Computed values

Formula	Space group	Case	Theory	Remark	Result
copper(II) bromide	Pa-3	-	DFT (LDA)	-	mean density of states in a window of roughly ±0.4 eV centred on EF 1.014 states/eV per atom
Fe7Ni	I4/mmm	-	DFT (r2SCAN)	-	volume per atom 12 Å^3/atom
perovskite potassium zinc fluoride	Pm-3m	-	DFT (r2SCAN)	doubtful	harmonic average of the effective mass of holes over crystal directions 1.137 m_e
B4P3Bi	Amm2	-	DFT (r2SCAN)	-	E_form 0.0 eV/atom
TaCo4Au	F-43m	-	EAM (force field)	-	isotropic aggregate VP 4.579 km/s; isotropic aggregate VS 2.214 km/s; Debye temperature from elastic wave velocities 314.1 K
W2Te	C2/m	-	DFT (LDA)	doubtful: it includes the strain energy of another functional's geometry	E_form 0.3 eV/atom
Be3CdHg3S7	R3m	+1% [0001] uniaxial strain	DFT (r2SCAN)	-	a-axis length 3.796 Å; c-axis length 69.44 Å; ρ 5.553 g/cm³; average nearest-neighbor distance ⟨dNN⟩ 2.271 Å; shortest Hg–X distance (X in the first shell) 2.464 Å; longest Hg bond length in the first coordination shell 2.552 Å
Ca6SnSiO2	P4/mmm	ordered, space group P4/mmm, 33% unlike pairs	hybrid DFT (HSE06)	-	ρ 3.206 g/cm³; average nearest-neighbor distance ⟨dNN⟩ 2.571 Å